- Ti$_4$Ru$_5$Sn in #123: r²SCAN+D3(BJ)-ATM (remark: doubtful: it includes the strain energy of another functional's geometry) formation energy -0.72 eV per atom
- La3Ag3In in P-1, (010) surface, 11.2 Å film: vdW-DF (remark: doubtful: it includes the strain energy of another functional's geometry) surface energy 0.84 J/m²
- TlAlSe$_2$ in #140: PBEsol formation energy -0.70 eV per atom
- Zr$_2$TiCN$_2$ in #156, point defect Mo$_{\mathrm{Zr}}$ (next to 3 C and 3 N), 12.5% Mo: r2SCAN density of states within about 0.4 eV of the Fermi level 0.308 states/eV per atom
- half-Heusler UNiSn, point defect Zn$_{\mathrm{Ni}}$, 1 in 8: r2SCAN (remark: doubtful: the cells may be in different spin or electronic states, so their differences needn't come from the stated change) substitution energy -0.78 eV
- Pb2CdSeTe2 in Imm2, (100) surface, 8.7 Å film: r2SCAN surface energy 0.28 J/m²
- Sc$_6$As$_3$Sb$_2$Bi in #12: SCAN density of states within about 0.4 eV of the Fermi level 0.188 states/eV per atom
- Mg$_2$MnGaN$_4$(1 1 0) in #31, 8.5 Å film: SCAN ionization energy 3.97 eV
- TaTiW$_4$Re$_8$ in #38: OFR2 (remark: doubtful: it includes the strain energy of another functional's geometry) energy of mixing from TiW2Re4 and TaW2Re4 in the I4mm structure -4.019 meV/atom
- La2Zn3Ge in Pmm2: r2SCAN density of states within about 0.4 eV of the Fermi level 0.769 states/eV per atom
- WIr(1 1 0) in #123, 5.8 Å film: HSE06 density of states within about 0.2 eV of the Fermi level 0.738 states/eV per atom
- MnRe5Cd2Ge4 in Cmmm: HSE06 (remark: not the ground state) magnetic moment 0.33 μB per atom
- Lu$_5$Tl$_3$ in #193: r²SCAN+SOC density of states within about 0.4 eV of the Fermi level 0.792 states/eV per atom
- Ba$_2$CuN$_2$ in #139, point defect Rb$_{\mathrm{Ba}}$, 1 in 10: r2SCAN substitution energy 2.34 eV
- RhPt$_4$(0001) in #166, 11.2 Å film: SOGGA work function 5.65 eV
- ScNi4Au in F-43m, neutral Ni vacancy, 24-atom cell, from the pure elements: PET-OMat-S (machine-learned potential) formation energy 1.30 eV